Simulation summary

We ran rev-vdW-DF2 on oxygen (O) (P42/mnm) (under an applied pressure of 8 GPa) and found that its highest spin magnetic moment among all atomic sites is 0.787 μB.
When Fe2Pd3PtRe4 (P4mm) is calculated with vdW-DF-cx, the average DOS within approximately ±0.2 eV of the Fermi level is 1.006 states/eV per atom, the spin polarisation near the Fermi level is 6.88 % and the highest spin magnetic moment among all atomic sites is 1.812 μB.
We ran SevenNet-l3i5 (machine-learned potential) on Zn3S2Te (P63mc) and found that its ΔH_f is -0.63 eV per atom.
We ran PBEsol on CoIr9Ru2 (P4/mmm) (biaxial ε_∥ = +1.2%, (001) plane) and found that its strain component in the direction normal to (001) is -0.960 %.